{"formula": "monoclinic TaW4Mo", "sg": "P2_1/m", "case": "(001) face, 15.5 Å thick", "xc": "LDA", "density of states N(E) averaged over approximately EF ± 0.2 eV [states/eV per atom]": 0.571}
{"formula": "hexagonal Ti5In", "sg": "P-62m", "xc": "r²SCAN", "density of states N(E) averaged over approximately EF ± 0.2 eV [states/eV per atom]": 0.820}
{"formula": "RhCu5", "case": "(010) slab, around 7 angstroms thick, outermost copper swapped out for platinum", "xc": "r²SCAN", "density of states N(E) averaged over approximately EF ± 0.2 eV [states/eV per atom]": 0.993}
{"formula": "LaRuSn", "case": "(001) film, about 10 Å thick (on the ordered crystal's own axes), with Ce for the outermost La", "xc": "GGA-PBEsol", "density of states N(E) averaged over approximately EF ± 0.2 eV [states/eV per atom]": 1.128}
{"formula": "Mg3La4Sc", "sg": "P4/mmm", "case": "(110) surface, 13.7 Å film", "xc": "HSE", "density of states N(E) averaged over approximately EF ± 0.2 eV [states/eV per atom]": 0.961}
{"formula": "tetragonal Ba5AgZn4", "sg": "P4/mmm", "xc": "BEEF-vdW", "density of states N(E) averaged over approximately EF ± 0.2 eV [states/eV per atom]": 0.888}
{"formula": "rhombohedral Ti2Cr2CN3", "sg": "R-3m", "case": "(11-20) face, 5.9 Å thick", "xc": "HSE", "density of states N(E) averaged over approximately EF ± 0.2 eV [states/eV per atom]": 0.169, "DOS spin polarization near EF [%]": -16.46, "largest local magnetic moment (spin contribution) [Bohr magnetons]": 2.256}
{"formula": "orthorhombic CaPdIn2", "sg": "Cmcm", "case": "(001) face, 15.5 Å thick", "xc": "r²SCAN", "density of states N(E) averaged over approximately EF ± 0.2 eV [states/eV per atom]": 0.518}
{"formula": "tetragonal BaPd2P4", "sg": "I4/mmm", "xc": "HSE", "density of states N(E) averaged over approximately EF ± 0.2 eV [states/eV per atom]": 0.194}
{"formula": "orthorhombic Co5CuAl6", "sg": "Cmmm", "case": "(010) face, 18.2 Å thick", "xc": "r²SCAN", "remark": "doubtful: the run may have ended in a false, metastable or unconverged electronic or spin state", "density of states N(E) averaged over approximately EF ± 0.2 eV [states/eV per atom]": 0.416, "DOS spin polarization near EF [%]": 20.17, "largest local magnetic moment (spin contribution) [Bohr magnetons]": 0.994}
{"formula": "rhombohedral BaAgF6", "sg": "R-3m", "case": "(11-20) face, 7.5 Å thick", "xc": "r²SCAN", "density of states N(E) averaged over approximately EF ± 0.2 eV [states/eV per atom]": 0.279}
{"formula": "V5GaGe2", "sg": "I4/mcm", "case": "(101) surface, 10.6 Å film", "xc": "SOGGA", "density of states N(E) averaged over approximately EF ± 0.2 eV [states/eV per atom]": 0.878}
{"formula": "orthorhombic Au2Al", "sg": "Cmc2_1", "case": "(010) face, 4.4 Å thick", "xc": "HSE", "density of states N(E) averaged over approximately EF ± 0.2 eV [states/eV per atom]": 0.256}
{"formula": "orthorhombic YPtAg", "sg": "Cmcm", "case": "(010) face, 19.0 Å thick", "xc": "GGA-PBEsol", "density of states N(E) averaged over approximately EF ± 0.2 eV [states/eV per atom]": 0.445}
{"formula": "tetragonal Ti8In", "sg": "I4/mmm", "case": "(001) face, 3.9 Å thick", "xc": "SG4", "density of states N(E) averaged over approximately EF ± 0.2 eV [states/eV per atom]": 1.143}
{"formula": "orthorhombic Ti2CoNiSi2", "sg": "Pmc2_1", "case": "(010) face, 6.9 Å thick", "xc": "r²SCAN+rVV10", "density of states N(E) averaged over approximately EF ± 0.2 eV [states/eV per atom]": 0.826}